## tetragonal Ba1 Fe2 O4 (I422)
DFT-PBE results
ρ_calc: 4.63 g/cm³
formation energy ΔEcp relative to the most competing phases: 161 meV atom⁻¹
atomisation energy per atom: 5.16 eV/atom
experiment: Ba1 Fe2 O4 (hexagonal, P63/mmc): density 4.78 g/cm³ (298 K, X-ray)

## rhombohedral Cr1 O3 V1 (R32)
r2SCAN+U results
ρ_calc: 5.04 g/cm³
formation energy ΔEcp relative to the most competing phases: 0 meV atom⁻¹

## cubic F6 Mn1 Ni1 (Fm3̄m)
r2SCAN+U results
ρ_calc: 3.49 g/cm³
formation energy ΔEcp relative to the most competing phases: 36 meV atom⁻¹

## rhombohedral Al1 Zr1 (R3̄m)
DFT (r2SCAN) results
ρ_calc: 5.14 g/cm³
formation energy ΔEcp relative to the most competing phases: 0 meV atom⁻¹
atomisation energy per atom: 5.18 eV/atom
total density of states (TDOS) at EF: 0.41 per eV per atom
experiment: Al1 Zr1 (Cmcm): density 5.022 g/cm³ (X-ray density)

## orthorhombic Br1 Li1 O2 Pb2 (Pmmn)
DFT (r2SCAN) results
ρ_calc: 6.60 g/cm³
formation energy ΔEcp relative to the most competing phases: 7 meV atom⁻¹
atomisation energy per atom: 3.80 eV/atom

## trigonal As2 Cl9 Cs3 (P3̄m1)
r2SCAN+rVV10 results
ρ_calc: 3.49 g/cm³
formation energy ΔEcp relative to the most competing phases: -53 meV atom⁻¹
atomisation energy per atom: 3.05 eV/atom

## tetragonal Er2 Re1 Si3 Ti2 (I4/m)
DFT (r2SCAN) results
ρ_calc: 8.27 g/cm³
total density of states (TDOS) at EF: 0.401 per eV per atom

## monoclinic Cs2 P4 Se11 (C2)
r2SCAN+rVV10 results
ρ_calc: 4.09 g/cm³
formation energy ΔEcp relative to the most competing phases: 17 meV atom⁻¹
atomisation energy per atom: 3.08 eV/atom

## orthorhombic Br1 Cs2 H1 (Pmma)
r2SCAN+rVV10 results
ρ_calc: 4.26 g/cm³
formation energy ΔEcp relative to the most competing phases: 31 meV atom⁻¹
atomisation energy per atom: 2.49 eV/atom

## BeClF (I-4)
DFT (r2SCAN) results
ρ_calc: 1.98 g/cm³
formation energy ΔEcp relative to the most competing phases: 24 meV atom⁻¹
atomisation energy per atom: 4.52 eV/atom

## rock-salt BP
DFT-PBE results
ρ_calc: 3.44 g/cm³
formation energy ΔEcp relative to the most competing phases: 1063 meV atom⁻¹
atomisation energy per atom: 4.23 eV/atom
total density of states (TDOS) at EF: 0.37 per eV per atom
experiment: BP (cubic, F-43m): density 2.9 g/cm³ (298 K); BP (zincblende, F-43m): cohesive energy 5.2 eV per atom

## hexagonal As1 Zr1 (P6₃/mmc)
r2SCAN+rVV10 results
ρ_calc: 6.65 g/cm³
formation energy ΔEcp relative to the most competing phases: 67 meV atom⁻¹
atomisation energy per atom: 5.81 eV/atom
total density of states (TDOS) at EF: 0.53 per eV per atom